Calculated properties

La2Pd7In12 [P-6] was studied in r²SCAN, where its ⟨q<sub>Bader</sub>⟩(La) equals 1.56 e, its ⟨q<sub>Bader</sub>⟩(Pd) equals -0.92 e and its ⟨q<sub>Bader</sub>⟩(In) equals 0.27 e. U<sub>2</sub>PtS<sub>4</sub> [No. 43] was studied in r²SCAN, where its E<sub>VBM</sub> − E<sub>VBM</sub>(opposite spin) equals 0.56 eV and its E<sub>CBM</sub>(opposite spin) − E<sub>CBM</sub> equals 0.85 eV. Sr5Ca3Mn5Ti3O24 [P1] was studied in r2SCAN+U shifted to the HSE06 gap, where its long-wavelength refractive index equals 2.44, its optical permittivity ε<sub>opt</sub> equals 5.95, its real part of the complex refractive index at 589 nm equals 2.69, its optical anisotropy Δn in the long-wavelength limit equals 0.031, its birefringence Δn at 589 nm equals 0.096 and its direct absorption edge (α = 1 μm⁻¹) equals 2.35 eV. Within r2SCAN+U, SrFeO3 [P21/m] is found to have an electron DOS effective mass of 2.1 m_e, an electron effective density of states (Nc) at room temperature of 7.9e+19 per cm³, a separation between the lowest conduction band and the next one of the same spin of 1.99 eV, a hole mass of 6.1 m_e, a valence-band density-of-states effective mass of 9.2 m_e and a hole effective density of states (Nv) at room temperature of 7e+20 per cm³.